Computed values

| Compound | Case | Functional | Remark | Result |
|---|---|---|---|---|
| the gas-phase reaction BHF2 → BF + HF | - | CCSD(T)//PBE0-D3(BJ) | not checked against measurements | ΔrH(298 K) 348.1 kJ/mol |
| gas-phase reaction SiMe2(NMe2)2 → SiHMe2(NMe2) + MeN=CH2 | - | ωB97M-V//PBE0-D3(BJ) | not checked against measurements | ΔH_rxn at 298 K 163.3 kJ/mol; Gibbs free energy change of the reaction at 298 K and 1 bar 108 kJ/mol; Gibbs free energy change of the reaction at 500 K and 1 bar 70 kJ/mol; Gibbs free energy change of the reaction at 700 K and 1 bar 32 kJ/mol |
| the gas-phase oxidative addition Ru(chd)(CO)2 + Si2H6 → Ru(SiH3)2(chd)(CO)2 | chd: 1,3-cyclohexadiene | ωB97M-V//ωB97X-D3(BJ) | this method missed its lab check on transition metals' reaction enthalpies; the path may end in a higher isomer of the product | ΔrH(298 K) -158.2 kJ/mol; Gibbs free energy of reaction at 100 °C and 1 bar -89.1 kJ/mol; Gibbs free energy of reaction at 200 °C and 1 bar -70.4 kJ/mol; Gibbs free energy of reaction at 300 °C and 1 bar -51.9 kJ/mol; Gibbs free energy of reaction at 400 °C and 1 bar -33.5 kJ/mol |
| oxidative addition reaction RhCl(PF3) + CH4 → RhH(CH3)Cl(PF3) in the gas phase | - | ωB97M-V//ωB97X-D3(BJ) | this method missed its lab check on transition metals' reaction enthalpies | ΔrH(298 K) -41.8 kJ/mol; Gibbs free energy of reaction at 100 °C and 1 bar 10.1 kJ/mol; Gibbs free energy of reaction at 200 °C and 1 bar 24.1 kJ/mol; Gibbs free energy of reaction at 300 °C and 1 bar 37.8 kJ/mol; Gibbs free energy of reaction at 400 °C and 1 bar 51.4 kJ/mol |
| gas-phase reaction CH3OH → CH2OH + H | - | CCSD(T)//PBE0-D3(BJ) | not checked against measurements | ΔrH(298 K) 401.2 kJ/mol |
| gas-phase reaction MoO2HCl → MoO2 + HCl | - | r2SCAN-D4//PBE0-D3(BJ) | not checked against measurements | ΔH_rxn at 298 K 318.8 kJ/mol |
| gas-phase reaction AlH(CH3)F → Al(CH2)F + H2 | - | ωB97M-V//PBE0-D3(BJ) | not checked against measurements; the program warned about an electronic state | ΔrH(298 K) 310.9 kJ/mol |
| gas-phase reaction Al(N(CH3)2)2(dmap) → Al(CH3N(CH2)CH2CH(CH3)O)(N(CH3)2) + HN(CH3)2 | dmap: 1-dimethylamino-2-propoxide | RPBE//PBE0-D3(BJ) | not checked against measurements | ΔrH(298 K) 123.5 kJ/mol |
| the gas-phase reaction Al(N(CH3)2)2(EtCp) → Al(cyclo[C(CH2)CHCHCHCH])(N(CH3)2)2 + CH3 | - | ωB97M(2)//PBE0-D3(BJ) | not checked against measurements | ΔrH(298 K) 330.4 kJ/mol |
| the gas-phase silylation TiCl4 + Si2Cl6 → Ti(SiCl3)Cl3 + SiCl4 | - | CCSD(T)//ωB97X-D3(BJ) | not checked against measurements | ΔrH(298 K) 64.4 kJ/mol |
| the gas-phase reaction Cu(hfac)2 → Cu(hfac) + hfac | hfac: hexafluoroacetylacetonate | ωB97M-V//PBE0-D3(BJ) | not checked against measurements | ΔrH(298 K) 304.7 kJ/mol |
| gas-phase reaction SiEtF3 → SiHF3 + C2H4 | - | PBE0-D3(BJ) | not checked against measurements | ΔH_rxn at 298 K 158.8 kJ/mol; ΔrS(298 K, 1 bar) 144 J/(mol K) |